compound, space group, system, theory, remark, result
zinc-blende gallium(III) antimonide, F-43m, "S dopant on a Sb site, charge +1, no free-carrier scattering, 1e20 defects/cm³", r2SCAN + T-matrix and Boltzmann transport, this method missed its lab check on dopants that give free carriers; the defect's scattering is probably a little low, average phonon-defect scattering rate at 0.5 THz 0.038 ns⁻¹; average phonon-defect scattering rate at 1 THz 0.67 ns⁻¹; average phonon-defect scattering rate at 1.5 THz 9.6 ns⁻¹; average phonon-defect scattering rate at 2 THz 46 ns⁻¹; average phonon-defect scattering rate at 3 THz 17 ns⁻¹
zinc-blende boron monophosphide, F-43m, "Co in an interstitial position, charge +1, 2 unpaired electrons, no free-carrier scattering, 1e20 defects/cm³", r2SCAN + T-matrix and Boltzmann transport, this method missed its lab check on dopants that give free carriers; leaves out scattering by the defect's spin or reorientation, average phonon-defect scattering rate at 1.5 THz 0.15 ns⁻¹; average phonon-defect scattering rate at 2 THz 0.52 ns⁻¹; average phonon-defect scattering rate at 3 THz 3.9 ns⁻¹; average phonon-defect scattering rate at 4 THz 25 ns⁻¹; average phonon-defect scattering rate at 6 THz 210 ns⁻¹; average phonon-defect scattering rate at 8 THz 70 ns⁻¹
α-aluminum(III) oxide, R-3c, "Mn in an interstitial position, charge +3, 2 unpaired electrons, no free-carrier scattering, 1e20 defects/cm³", r2SCAN + T-matrix and Boltzmann transport, this method missed its lab check on dopants that give free carriers; the defect's scattering is probably a little low; leaves out scattering by the defect's spin or reorientation, average phonon-defect scattering rate at 2 THz 2.5 ns⁻¹; average phonon-defect scattering rate at 3 THz 13 ns⁻¹; average phonon-defect scattering rate at 4 THz 44 ns⁻¹; average phonon-defect scattering rate at 6 THz 300 ns⁻¹; average phonon-defect scattering rate at 8 THz 240 ns⁻¹; average phonon-defect scattering rate at 12 THz 240 ns⁻¹
c-diindium trioxide, -, "Cr dopant on an In site, C2-symmetric In site, neutral, 3 unpaired electrons, 1e20 defects/cm³", PBEsol (partly with r2SCAN force constants) + T-matrix and Boltzmann transport, the same calculation in r2SCAN missed its lab check; leaves out scattering by the defect's spin or reorientation; sensitive to a small gap between the defect's levels, average phonon-defect scattering rate at 0.5 THz 0.0087 ns⁻¹; average phonon-defect scattering rate at 1 THz 0.14 ns⁻¹; average phonon-defect scattering rate at 1.5 THz 0.74 ns⁻¹; average phonon-defect scattering rate at 2 THz 2.7 ns⁻¹; average phonon-defect scattering rate at 3 THz 17 ns⁻¹; average phonon-defect scattering rate at 4 THz 38 ns⁻¹
4H-carborundum, -, "Nb dopant on a Si site, 4H polytype, quasi-cubic (k) Si site, charge -1, 2 unpaired electrons, no free-carrier scattering, 1e20 defects/cm³", HSE06 (partly with r2SCAN force constants) + T-matrix and Boltzmann transport, "the same calculation in r2SCAN missed its lab check on dopants that give free carriers; the defect's scattering is probably a little low; leaves out scattering by the defect's spin or reorientation; rough, as its electronic state depends on the k-points", average phonon-defect scattering rate at 2 THz 1.0 ns⁻¹; average phonon-defect scattering rate at 3 THz 17 ns⁻¹; average phonon-defect scattering rate at 4 THz 290 ns⁻¹; average phonon-defect scattering rate at 6 THz 110 ns⁻¹; average phonon-defect scattering rate at 8 THz 89 ns⁻¹; average phonon-defect scattering rate at 12 THz 92 ns⁻¹
zinc-blende ZnSe, F-43m, "C on Se's site, charge -2, no free-carrier scattering, 1e20 defects/cm³", PBEsol (partly with r2SCAN force constants) + T-matrix and Boltzmann transport, the same calculation in r2SCAN missed its lab check on dopants that give free carriers; the defect's scattering is probably a little low, average phonon-defect scattering rate at 0.5 THz 0.050 ns⁻¹; average phonon-defect scattering rate at 1 THz 0.86 ns⁻¹; average phonon-defect scattering rate at 1.5 THz 8.3 ns⁻¹; average phonon-defect scattering rate at 2 THz 64 ns⁻¹; average phonon-defect scattering rate at 3 THz 140 ns⁻¹
cubic zinc telluride, F-43m, "Si dopant on a Te site, charge -2, no free-carrier scattering, 1e20 defects/cm³", r2SCAN + T-matrix and Boltzmann transport, this method missed its lab check on dopants that give free carriers; the defect's scattering is probably a little low; the change in the bonds probably reaches beyond the atoms calculated, average phonon-defect scattering rate at 0.5 THz 0.068 ns⁻¹; average phonon-defect scattering rate at 1 THz 1.3 ns⁻¹; average phonon-defect scattering rate at 1.5 THz 34 ns⁻¹; average phonon-defect scattering rate at 2 THz 50 ns⁻¹
rhombohedral IGZO, R3m, "Sr dopant on a Zn site, ordered model, neutral, 1e20 defects/cm³", PBEsol (partly with r2SCAN force constants) + T-matrix and Boltzmann transport, "the same calculation in r2SCAN missed its lab check; the real, disordered material conducts heat much less well", average phonon-defect scattering rate at 0.5 THz 0.18 ns⁻¹; average phonon-defect scattering rate at 1 THz 4.5 ns⁻¹; average phonon-defect scattering rate at 1.5 THz 66 ns⁻¹; average phonon-defect scattering rate at 2 THz 170 ns⁻¹; average phonon-defect scattering rate at 3 THz 69 ns⁻¹; average phonon-defect scattering rate at 4 THz 40 ns⁻¹
diamond-cubic germanium, -, "P in an interstitial position, charge -1, no free-carrier scattering, 1e20 defects/cm³", HSE06 (partly with r2SCAN force constants) + T-matrix and Boltzmann transport, "the same calculation in r2SCAN missed its lab check on dopants that give free carriers; rough, as its electronic state depends on the k-points; rough, as an atom is too loosely held to be harmonic", average phonon-defect scattering rate at 0.5 THz 0.047 ns⁻¹; average phonon-defect scattering rate at 1 THz 1.0 ns⁻¹; average phonon-defect scattering rate at 1.5 THz 49 ns⁻¹; average phonon-defect scattering rate at 2 THz 100 ns⁻¹; average phonon-defect scattering rate at 3 THz 75 ns⁻¹; average phonon-defect scattering rate at 4 THz 53 ns⁻¹
zinc-blende InAs, F-43m, "W on In's site, charge +1, 2 unpaired electrons, no free-carrier scattering, 1e20 defects/cm³", PBEsol (partly with r2SCAN force constants) + T-matrix and Boltzmann transport, the same calculation in r2SCAN missed its lab check on dopants that give free carriers; the defect's scattering is probably a little low; leaves out scattering by the defect's spin or reorientation; the host's gap nearly or wholly closes in this functional, average phonon-defect scattering rate at 0.5 THz 0.082 ns⁻¹; average phonon-defect scattering rate at 1 THz 5.1 ns⁻¹; average phonon-defect scattering rate at 1.5 THz 41 ns⁻¹; average phonon-defect scattering rate at 2 THz 30 ns⁻¹
beta-Ga2O3, C2/m, "Sr on Ga's site, octahedral Ga site, charge -1, no free-carrier scattering, 1e20 defects/cm³", r2SCAN + T-matrix and Boltzmann transport, this method missed its lab check on dopants that give free carriers; the defect's scattering is probably a little low; the longest shear waves are probably too slow, average phonon-defect scattering rate at 1 THz 0.77 ns⁻¹
wurtzite zinc monoxide, P6₃mc, "Mn dopant on a Zn site, charge +1, 4 unpaired electrons, no free-carrier scattering, 1e20 defects/cm³", r2SCAN + T-matrix and Boltzmann transport, this method missed its lab check on dopants that give free carriers; the defect's scattering is probably a little low; leaves out scattering by the defect's spin or reorientation, average phonon-defect scattering rate at 1.5 THz 4.6 ns⁻¹; average phonon-defect scattering rate at 2 THz 38 ns⁻¹; average phonon-defect scattering rate at 3 THz 27 ns⁻¹; average phonon-defect scattering rate at 4 THz 27 ns⁻¹